Computed values

Crystal & System & Theory & Remark & Binding energy per atom against isolated adatoms (positive if bound) [eV] & Energy to detach one atom as an isolated adatom [eV] & Energy per atom relative to the bulk metal [eV] & Binding energy per atom against free atoms (positive if bound) [eV] & Energy to split into adsorbed clusters of 4 and 2 atoms [eV] & Energy to split into adsorbed clusters of 3 and 3 atoms [eV] \\
\hline
clean Ti-terminated TiN(111) surface with an adsorbed Au_6 cluster & most stable cluster geometry obtained, surface reaction not included & r2SCAN+rVV10 & this method missed its lab check; a larger cell may hold a lower, longer shape; the slab's magnetism may be an artefact & 0.12 & 0.18 & -0.84 & 4.66 & 0.17 & 0.18 \\